Simulation summary

wurtzite AlN in P63mc, Ta on Al's site, charge -1, spin 3/2, about Cs symmetry, nucleus: N with 3 Al at 1.82 to 1.86 Å and 1 Ta at 2.08 Å, 2.08 Å from the atom with the most spin, mean of 2 alike; HSE06 hybrid DFT (remark: sensitive to the k-mesh); a_iso(¹⁴N) 2.22 MHz; axial part b of the ¹⁴N hyperfine interaction (A∥ = a_iso + 2b) -0.99 MHz; spin-up minus spin-down electron count in the atom's Voronoi cell 0.144 electrons; s-orbital spin population in the atom's PAW sphere 0.003 electrons; p-orbital spin population in the atom's PAW sphere 0.040 electrons